single H atom bound to the Co/Si-terminated CoSi(100) slab already carrying 12.8 extra Si adatoms per nm², surface cell area 1.17 nm² by rev-vdW-DF2 (remark: the surface itself rearranges) → net Bader charge on the adsorbate -0.64 e, work function change on adsorption 0.08 eV, highest harmonic wavenumber of the adsorbate 2016 cm-1
PH$_3$ on a distorted clean cubic TaN(100) surface, molecular adsorption, coverage 0.65 nm⁻² by r²SCAN+rVV10 (remark: the thin slab distorts; the surface is metastable, as it has a lower form) → net Bader charge on the adsorbate 0.03 e, work function change on adsorption -0.36 eV
HCl adsorbed on a free monolayer of MoSe2, coverage 0.66 per nm², intact by r²SCAN+rVV10 → net Bader charge on the adsorbate -0.03 e, vacuum level shift on adsorption 0.25 eV
adsorbed O$_2$ on clean anatase-TiO$_2$(101), molecular adsorption, coverage 0.86 nm⁻² by r²SCAN+rVV10 → net Bader charge on the adsorbate -0.01 e, vacuum level shift on adsorption -0.15 eV, magnitude of the adsorbate's Hirshfeld spin moment 1.95 μB
CH$_3$N adsorbed on Ru/Si-terminated CsCl-type RuSi(110) by rev-vdW-DF2 → net Bader charge on the adsorbate -1.04 e, work function change on adsorption (one adsorbate per 0.97 nm²) -0.40 eV, highest harmonic wavenumber of the adsorbate 3000 cm-1
NEt3 adsorbed on bare Co(0001), molecular adsorption, coverage 1.19 nm⁻² by r²SCAN+rVV10 → net Bader charge on the adsorbate 0.00 e, work function change on adsorption -1.64 eV, magnitude of the adsorbate's Hirshfeld spin moment 0.03 μB
MoO$_2$(HCl)(NH)(ads) on β-Mo$_2$N(001) (Mo/N-term.) by rev-vdW-DF2 (remark: some starts fell apart, so it may be short-lived) → net Bader charge on the adsorbate -1.29 e, work function change on adsorption (one adsorbate per 1.08 nm²) 0.23 eV, highest harmonic wavenumber of the adsorbate 3409 cm-1
GaMe3 adsorbed on a free monolayer of MoS2, with one top S in 16 missing, molecular adsorption, coverage 0.72 nm⁻² by r²SCAN+rVV10 → net Bader charge on the adsorbate -0.02 e, vacuum level shift on adsorption 0.10 eV
adsorbed ScCl on Al/Sc-terminated Al$_3$Sc(111) by rev-vdW-DF2 → net Bader charge on the adsorbate 0.45 e, work function change on adsorption (one adsorbate per 1.16 nm²) -0.44 eV, highest harmonic wavenumber of the adsorbate 312 cm-1
NH$_2$ adsorbed on Ru(10$\bar{1}$5) with a precoverage of 5.9 C$_2$H$_5$ nm⁻², surface cell area 1.35 nm² by rev-vdW-DF2 (remark: the layer has a lower arrangement that the search missed; the search may have missed a lower arrangement of the layer) → net Bader charge on the adsorbate -0.31 e, work function change on adsorption -0.21 eV, highest harmonic wavenumber of the adsorbate 3426 cm-1
NF$_3$ adsorption on isolated single-layer h-BN without a substrate, molecular adsorption, coverage 0.74 nm⁻² by r²SCAN+rVV10 → net Bader charge on the adsorbate -0.02 e, vacuum level shift on adsorption -0.08 eV
Al(CH3)3 adsorbed on Al-terminated RuAl(100) precovered with 2.5 acac per nm², 1.61 nm² cell, acac: acetylacetonate by rev-vdW-DF2 → net Bader charge on the adsorbate -0.02 e, work function change on adsorption 0.39 eV, highest harmonic wavenumber of the adsorbate 2986 cm-1
Rh(CH3)F5 adsorbed on Rh(111) by rev-vdW-DF2 (remark: some starts fell apart, so it may be short-lived) → net Bader charge on the adsorbate -1.22 e, work function change on adsorption (one adsorbate per 1.01 nm²) 1.27 eV, highest harmonic wavenumber of the adsorbate 3085 cm-1
Hf(N(CH3)2)2(NH2) adsorbed on Hf/N-terminated HfN(100) by rev-vdW-DF2 (remark: the program warned about an electronic state) → net Bader charge on the adsorbate -0.48 e, work function change on adsorption (one adsorbate per 1.03 nm²) -0.29 eV, highest harmonic wavenumber of the adsorbate 3405 cm-1
W(CO)$_6$ on Si$_{0.5}$Ge$_{0.5}$(100) with mixed Si–Ge dimers, OH on the Si end and H on the Ge end, on alternate sides of the row, molecular adsorption, coverage 0.82 nm⁻² by r²SCAN+rVV10 (remark: one random arrangement of the alloy) → net Bader charge on the adsorbate -0.04 e, vacuum level shift on adsorption 0.08 eV
ZnCl$_2$ adsorbed on the hydroxylated (10$\bar{1}$0) surface of wurtzite ZnO carrying 3.0 terminal OH, 3.0 bridging OH and 3.0 H$_2$O per nm², molecular adsorption, coverage 0.75 nm⁻² by r²SCAN+rVV10 (remark: a bond of the surface opens) → net Bader charge on the adsorbate -0.11 e, vacuum level shift on adsorption 0.75 eV